DFT results

[HISS] 3C-carborundum (space group F-43m, cubic), C_i, net spin moment: 0 μB for charge +2, 1 μB for charge +1 (remark: the carrier changes its orbital on the way; such barriers missed their lab check, and real ones can be far lower): Marcus barrier for conduction-band electron capture by the +2 charge state = 0.34 eV, classical activation energy for hole capture at charge +1, from the CC diagram = 0.19 eV, Marcus barrier for hole capture in charge state +1 = 0.16 eV
[hybrid DFT (HSE06)] elemental silicon, nearest-neighbor C_i–Sb_Si pair, net spin moment: 0 μB for charge +1, 1 μB for charge 0 (remark: other motions may carry the capture; such barriers missed their lab check, and real ones can be far lower): Marcus barrier for conduction-band electron capture by the +1 charge state = 0.19 eV
[HISS] α-quartz silicon dioxide (space group P3221, trigonal), B_i, overall spin moment 1 μB when the defect charge is 0, 0 μB when it is -1, metastable arrangement when it is 0 (remark: one charge is never the lowest (negative U); one vibration describes it poorly; such barriers missed their lab check, and real ones can be far lower): Marcus barrier for hole capture in charge state -1 = 1.29 eV
[DFT (r2SCAN)] α-Al2O3 (space group R-3c), Mo on Al's site, net spin 1 μB at charge +2 and 2 μB at charge +1 (remark: such barriers missed their lab check, and real ones can be far lower): Marcus barrier for hole capture in charge state +1 = 0.06 eV
[hybrid DFT (HSE06)] gallium(III) arsenide, F_As, net spin moment: 0 μB for charge +2, 1 μB for charge +1 (remark: one charge is never the lowest (negative U); such barriers missed their lab check, and real ones can be far lower): Marcus barrier for hole capture in charge state +1 = 0.06 eV